Q: What does DFT-PBEsol give for B2 W0.5Mo0.5?
A: The formation energy is -0.01 eV per atom.

Task: estimate the MACE-MPA-0 (machine-learned potential) result for HfRu2IrO8 [C2/m] (-1.2% uniaxial strain along [100]).
Answer: volume 11.4 Å³ per atom

Q: What does DFT-PBE give for gallium nitride [Fm-3m] (with the lattice vectors of ScN) (remark: doubtful)?
A: The density of states within about 0.2 eV of the Fermi level is 0.117 states/eV per atom.

Task: estimate the DFT (LDA) result for CuCoPtNi intermetallic [Pmmm] (ε_biax = +0.75% in the (100) plane).
Answer: lattice constant a 3.529 Å, lattice constant b 3.619 Å, lattice constant c 3.642 Å, density 13.43 g/cm³, mean distance to the nearest neighbour 2.527 Å and shortest distance from Ni to its first shell of neighbours 2.527 Å